Computed values

RPBE predicts that the (001) surface of PdZn2 in Fddd (slab: large) has a RPBE adsorption energy of H of 0.09 eV, a RPBE Ead(CO) of -0.66 eV and a ΔE(*H) − ΔE(*CO) (GGA-RPBE) of 0.74 eV.
RPBE predicts that the (001) surface of Ni3Be2 in P4/mmm has a RPBE adsorption energy of H of -0.45 eV, a RPBE Ead(OH) of -0.16 eV and a ΔE(*H) − ΔE(*OH) (GGA-RPBE) of -0.28 eV.
RPBE predicts that a (141)-oriented surface of Ni5 Pt3 in Immm has a RPBE adsorption energy of H of -0.37 eV, a RPBE adsorption energy of O of 0.42 eV and a RPBE adsorption energy of H relative to that of O of -0.80 eV.
RPBE gives a (110)-oriented surface of B2 Ru2 Th1 in Fddd (slab: large) a RPBE adsorption energy of H of -0.80 eV, a RPBE adsorption energy of N of -1.48 eV and a RPBE adsorption energy of H relative to that of N of 0.69 eV.
RPBE gives Ge16 Hf6 Sc1 Ta1 in P1 a RPBE adsorption energy of H of -0.12 eV.
RPBE predicts that the (001) surface of Pd3PbSnGe in Pnma (slab: large) has a RPBE adsorption energy of H of 0.15 eV, a RPBE Ead(CO) of -0.70 eV and a ΔE(*H) − ΔE(*CO) (GGA-RPBE) of 0.86 eV.
RPBE predicts that Hg5Se4S in R3m (remark: relaxed again to a volume 10% larger than its try's) has a RPBE adsorption energy of H of -0.01 eV.
RPBE gives a (001)-oriented surface of Pd1 W3 in P4/nmm a RPBE adsorption energy of H of -0.37 eV.